LaIrGe2 [Cmcm], element: Ge; PBEsol, harmonic; single-axis r.m.s. vibration amplitude of germanium at 298 K calculated with the PBEsol functional: 0.091 Å
Hf2PdGe2 [I4/mmm], element: Ge; PBEsol, harmonic; single-axis r.m.s. vibration amplitude of germanium at 298 K calculated with the PBEsol functional: 0.075 Å
HfGe [Cmcm], element: Ge; PBEsol, harmonic; single-axis r.m.s. vibration amplitude of germanium at 298 K calculated with the PBEsol functional: 0.070 Å
YAl2Ge2 [P-3m1], element: Ge; PBEsol, harmonic; single-axis r.m.s. vibration amplitude of germanium at 298 K calculated with the PBEsol functional: 0.087 Å
ZrGe [Fm-3m], element: Ge; PBEsol, harmonic; single-axis r.m.s. vibration amplitude of germanium at 298 K calculated with the PBEsol functional: 0.070 Å
Ir2BeGe2 [P-3m1], element: Ge; PBEsol, harmonic; single-axis r.m.s. vibration amplitude of germanium at 298 K calculated with the PBEsol functional: 0.075 Å
TaRhGe [Pnma], element: Ge; PBEsol, harmonic; single-axis r.m.s. vibration amplitude of germanium at 298 K calculated with the PBEsol functional: 0.063 Å
SrRh2Ge2 [I4/mmm], element: Ge; PBEsol, harmonic; single-axis r.m.s. vibration amplitude of germanium at 298 K calculated with the PBEsol functional: 0.076 Å